Simulation summary

With r2SCAN+rVV10//rev-vdW-DF2, we obtain for the reaction RuO(dmpd)* → RuO* + dmpd* on Ru(0001) (dmpd: 2,4-dimethylpentadienyl) (remark: the same calculation in rev-vdW-DF2 missed its lab check; the barrier may be far too high, as the path may not begin at the reactant's lowest pose; an earlier saddle may be higher) an activation barrier relative to the adsorbed reactant of 1.10 eV.
Calculations on Rh_Al in alpha-Al₂O₃ with r2SCAN yield a Rh–O nearest-neighbour bond length for charge +3 of 1.89 Å, an off-center displacement of Rh (charge state +3) of 0.08 Å, a Rh–O nearest-neighbour bond length for charge +2 of 1.92 Å, an off-center displacement of Rh (charge state +2) of 0.07 Å, a Rh–O nearest-neighbour bond length for charge +1 of 1.95 Å and an off-center displacement of Rh (charge state +1) of 0.05 Å.
With r2SCAN+rVV10, we obtain for ruthenium cluster (n = 5) on a bare ZrN(100) substrate (energetically preferred 3D or upright adsorption geometry) a shortest Ru-Ru bond length in the cluster of 2.48 Å, a minimum distance to surface N atoms of 2.03 Å, a Bader net charge on the supported cluster (positive = electron-deficient) of -1.87 e, a cluster-projected net spin moment, Hirshfeld scheme of 3.0 μB and an adhesion energy relative to the free cluster frozen in its supported geometry (positive = bound) of 13.20 eV.
With harmonic transition-state theory on optB88-vdW//rev-vdW-DF2, we obtain for SiCl₂I₂(ads) → SiCl₂I(ads) + I(ads) on Si-terminated C54-phase TiSi₂(111) (remark: the same calculation in rev-vdW-DF2 missed its lab check on barriers) a log₁₀ of the forward rate constant k_f (s⁻¹) at 200 °C of 10.3, a log₁₀ of the forward rate constant k_f (s⁻¹) at 300 °C of 10.7, a log₁₀ of the forward rate constant k_f (s⁻¹) at 400 °C of 11.0, a log10 of the backward rate constant in site⁻¹ s⁻¹ at 300 °C and unit coverages of 0.6 and a log10 of the reactive sticking coefficient at 300 °C of -0.9.
Calculations on a Cl atom (bonded to 2 Zn of the surface) of the adsorbed product of the step HfCl4 → HfCl3* + Cl* on wurtzite (B4) ZnO with a bare (101̄0) surface (0.75 nm⁻² coverage) with r2SCAN ΔSCF on r2SCAN+rVV10 geometries (remark: not checked against measurements; the product may have lower forms) yield a chemical shift ΔE_b of the chlorine 2p3/2 binding energy relative to chlorine bonded to hafnium in HfCl₄ vapour of -2.58 eV, a Cl 2p3/2 binding-energy shift excluding final-state relaxation, relative to Cl bound to Hf in gaseous HfCl₄ of -1.18 eV and a screening term in ΔE_B(Cl 2p3/2) relative to Hf-bound Cl in HfCl₄(g) of -1.40 eV.
Calculations on an O atom (bonded to 2 In, 1 Ga and 1 Zn at 1.89 to 2.22 Å) in amorphous InGaZnO4 (defect-free, quenched sample 7) with r2SCAN with semicore states (remark: such values missed their lab check; a learned potential made the glass) yield a ¹⁷O quadrupole coupling C_Q (eQV_zz/h) of -3.44 MHz.
With PBEsol, we obtain for the band of the Si-H stretch of SiH bonded to three Si (2 modes per cell) at the reacting site before the step Si-H* + HfBr4 → Si-HfBr3* + HBr on Si(100)-(2×1), with one H on each dimer atom (1.2 nm² cell) (remark: not checked against measurements) an absolute IR intensity A per cell (E-field perpendicular to the surface) of 28 km/mol.
Calculations on CHCHCCHO(ads) on Cu(111) with rev-vdW-DF2 (remark: this method missed its lab check) yield an E_f [CH₄(g)/H₂O(g)/H₂(g) reference] of 6.02 eV.
Calculations on a single Ni adatom on bare TiN(100) (unreacted with the surface) with RPBE (remark: the same calculation in r2SCAN+rVV10 missed its lab check) yield an atomic binding energy to the surface, referenced to the atom in vacuum (positive if bound) of 2.19 eV.
Calculations on the aqueous cleavage of the Si-N bond of SiH3-NHSiH3 (a cluster model of hydrogen-rich nitride or polysilazane) by HF with H3O⁺ (3 further explicit waters, etchant at 1 mol/L, its parts already together, associative path) with ωB97M-V/SMD//B3LYP-D4 (remark: this method missed its lab check; ωB97M-V's Si-N barriers are far below those from measured etch rates) yield a ΔE‡_elec(gas) contribution to ΔG‡ (25 °C) of -81.7 kJ/mol, an implicit-solvent correction to the activation free energy at 25 °C of 43.7 kJ/mol, a ΔZPVE term in ΔG‡ (25 °C) of 13.5 kJ/mol, a thermal enthalpy component of the free energy barrier at 25 °C of 2.2 kJ/mol and an entropic contribution (−TΔS‡) to the Gibbs free energy of activation at 25 °C of 46.6 kJ/mol.
With HSE06, we obtain for YAlSi [Cmcm] (r2SCAN-optimized geometry with lattice parameters a < c < b) a ballistic-limit conductance per cross-sectional area, current crossing the (111) plane of 0.435 ×10¹⁵ S/m².
With ωB97M-V//r2SCAN+rVV10, we obtain for the reaction Si* + iPrOH(g) → Si(OiPr)* + H* (on O) at a top Si atom (originally bonded to 4 O) on amorphous SiO2 with 1.4 free OH per nm² (1.45 nm² cell) (remark: not checked against measurements; one patch of a glass that a learned potential made; the site is in a strained three-membered ring; the surface is metastable, as it has a lower form) a reaction energy of the ligand's uptake of -2.00 eV.
Calculations on a Mg atom (bonded to 7 C, and to N of the surface) of intact adsorbed MgCp2 on β-Si3N4(0001) with 6.0 NH2 and 6.0 NH per nm² (coverage 0.67 per nm²) with r2SCAN ΔSCF on r2SCAN+rVV10 geometries (remark: not checked against measurements; partly dissociated, with a bond stretched by over 18%) yield a core-level Mg 2p3/2 binding-energy shift (relative to Mg bonded to 10 C in gaseous MgCp2) of -1.94 eV, an initial-state part of the Mg 2p3/2 shift (relative to Mg bonded to 10 C in gaseous MgCp2) of -0.89 eV and a final-state (screening) part of the Mg 2p3/2 shift (relative to Mg bonded to 10 C in gaseous MgCp2) of -1.05 eV.
With HSE06 on r2SCAN geometries, we obtain for an O atom (bonded to 2 In and 1 Ga; 3.41 Å from the defect) at an O vacancy (charge +2; the missing O was bonded to 2 In, 1 Ga and 1 Zn; nearest metals In at 2.1 Å, Zn at 2.4 Å, Ga at 2.4 Å, In at 2.7 Å and In at 3.5 Å) in amorphous multicomponent oxide with In, Ga and Zn cations in a mole ratio of 2:1:1 (remark: such values missed their lab check; a learned potential made the glass; the structure isn't a minimum in HSE06) a ¹⁷O quadrupole coupling C_Q (eQV_zz/h) of 5.47 MHz.
Calculations on an O atom (bonded to 1 In and 3 Zn; 2.09 Å from the defect) at interstitial H (charge -1; as H on metal; nearest metals Ga at 1.5 Å, In at 2.3 Å, Zn at 2.5 Å, Zn at 2.5 Å and Zn at 3.1 Å) in amorphous In-Ga-Zn oxide (In:Ga:Zn = 1:1:4) with r2SCAN (remark: not checked against measurements; a learned potential made the glass; usually not the lowest form at this charge; includes a lasting rearrangement of the glass; without the cell's charged background, about 0.2 eV higher per unit of positive charge; with the core hole its sign may differ) yield an initial-state O 1s core-level binding energy shift relative to the O average in the defect-free film of -0.04 eV and an initial-state chemical shift of the O 1s XPS binding energy from the same atom's defect-free value of 0.11 eV.
Calculations on the gas-phase dissociative ionization e⁻ + CuCp(OH2) → CuCp + H2O⁺ + 2 e⁻ with B2GP-PLYP-D3(BJ)//ωB97X-D3(BJ) (remark: not checked against measurements) yield a reaction threshold energy from thermochemistry at 0 K of 13.35 eV.
Calculations on the Ruddlesden-Popper phase Ba₂HfO₄ (I4/mmm phase under 0% (001) epitaxial strain, Ruddlesden-Popper aristotype axes chosen so that a ≤ b) with r2SCAN+rVV10 (remark: this method missed its lab check; r2SCAN+rVV10 missed a lab check of how strain shifts anatase's soft mode) yield a frequency of the soft mode polarized along a of 109 cm-1, a frequency of the b-polarised soft phonon of 109 cm-1, a soft-mode frequency along the c axis of 143 cm-1, a relative contribution of the soft mode to the lattice dielectric constant along a of 0.45, a relative weight of the soft mode in the phonon part of the permittivity (E ∥ b) of 0.45 and a ratio of the soft-mode dielectric strength to the ionic permittivity along c of 0.33.
Calculations on loss of H⁺ from gas-phase PHCl⁺ leaving neutral PCl with ωB97M-V//ωB97X-D3(BJ) (remark: not checked against measurements) yield a ΔE_diss(0 K) of 7.57 eV.
Calculations on the hcp Ru(0001) / 7 atomic planes of hcp Ti(0001) / hcp Ru(0001) junction (written from the bottom layer up, lattice-matched with 16:13:16 surface cells, strains up to 1.5%, close-packed rows misoriented by 14° at the lower interface and 14° at the upper) with r2SCAN (remark: an idealized interface) yield an interface distance d_int between Ti and the bottom Ru of 2.15 Å and a minimum interatomic distance d_min(Ru–Ti) across the Ru(bottom)/Ti interface of 2.30 Å.
With HSE06 on r2SCAN+rVV10 geometries, we obtain for tetragonal (P42/nmc) Hf₀.₅Zr₀.₅O₂ co-doped with 12.5 at.% Lu and 12.5 at.% Nb (cation basis) (unstressed, disorder represented by a single Hf₁₂Zr₁₂Lu₄Nb₄O₆₄ quasirandom cell) (remark: not checked against measurements) a computed electronic band gap (counting any defect levels) of 4.75 eV.
With r2SCAN-D4//ωB97X-D3(BJ), we obtain for the electron-induced fragmentation of a free Rh(NH₂) molecule into a singly charged rhodium cation, neutral NH₂ and 2 outgoing electrons (remark: not checked against measurements; an atom's spin-orbit lowering may be too small) a reaction threshold energy from thermochemistry at 0 K of 10.28 eV.
Calculations on the initial uptake of bis(cyclopentadienyl)dihydridomolybdenum with no inhibitor on pristine TiN(100) against an amorphous Al₂O₃ surface carrying 7.2 OH groups per nm² (under 10 Pa of precursor) with transition-state theory on rev-vdW-DF2//r2SCAN+rVV10 (no better than guessing on published processes) (remark: this method missed its lab check on sticking probabilities; first steps on ideal surfaces, not a film's selectivity; one patch of a glass that a learned potential made; the limits are for a further step that takes 1 s or no time; the slab has a lower form; this approach missed its lab check on selectivity; uptake on TiN(100) may be too high) yield a lower limit of log10(uptake rate on TiN(100) / uptake rate on Al₂O₃) at 350 °C of 7.6 and an upper bound of the log10 uptake-rate ratio of TiN(100) to Al₂O₃ at 350 °C of 9.8.
Calculations on a free-standing (011) film of 8 cation layers cut from polar orthorhombic (Pca21) HfO2 (polar axis c, with 1 × (F⁻ added on the positive face and H⁺ added on the negative face) per 37 Å² cell) with one-shot HSE06 on r2SCAN+rVV10 orbitals and geometries (remark: not checked against measurements; sensitive to the arrangement of H; the k-mesh can miss a band edge) yield an electron affinity E_vac − E_C (bulk E_C, surface with positive bound polarization charge) of 3.21 eV and a χ (bulk CBM, P⁻ surface) of 0.66 eV.
Calculations on the gas-phase dissociative ionization e⁻ + SiH2(iBu) → SiH2 + iBu⁺ (rearranged) + 2 e⁻ with CCSD(T)//ωB97X-D3(BJ) (remark: not checked against measurements) yield a reaction threshold energy from thermochemistry at 0 K of 9.21 eV.